{"formula": "rhombohedral RbTlBr₃", "sg": "R3̄, no. 148", "xc": "CAM-B3LYP", "theoretical electronic gap between occupied and empty levels [eV]": 4.471}
{"formula": "orthorhombic Sr₃SiO", "sg": "Pnma, no. 62", "case": "P_O center, dopant: P, 25%", "xc": "DFT-PBEsol", "theoretical electronic gap between occupied and empty levels [eV]": 0.000}
{"formula": "Hf2ZrTiSe8", "case": "sheet", "xc": "DFT-PBEsol", "theoretical electronic gap between occupied and empty levels [eV]": 0.039}
{"formula": "graphite (carbon)", "sg": "P6₃/mmc, no. 194", "case": "Cl_C center (site 2 of 2), dopant: Cl, 2.78%", "xc": "DFT-HSE06", "theoretical electronic gap between occupied and empty levels [eV]": 0.000}